Within r²SCAN+U, monoclinic TcTiO4 (P2/c) is found to have a maximum local moment m_max of 1.63 μB, a volume magnetization μ0M of 0.00 T and an energetic preference for ferromagnetism over the lowest-lying alternative ordering of -57 meV per magnetic atom.
monoclinic Ti2Co3Br12 (Cm) was studied in r²SCAN+U+rVV10 (remark: the magnetic order is undecided), where its maximum local moment m_max equals 2.67 μB, its volume magnetization μ0M equals 0.28 T and its energetic preference for ferromagnetism over the lowest-lying alternative ordering equals 0.0 meV per magnetic atom.
trigonal Mn12NiCl24F2 (P-3) was studied in r²SCAN+U, where its maximum local moment m_max equals 4.48 μB, its volume magnetization μ0M equals 0.77 T and its energetic preference for ferromagnetism over the lowest-lying alternative ordering equals -10.6 meV per magnetic atom.
Within DFT (r2SCAN), ScMnAl (Imma) is found to have a maximum local moment m_max of 3.51 μB, a volume magnetization μ0M of 0.00 T, a spin polarization ratio at the Fermi energy (absolute value) of 0.0 % and an energetic preference for ferromagnetism over the lowest-lying alternative ordering of -41 meV per magnetic atom.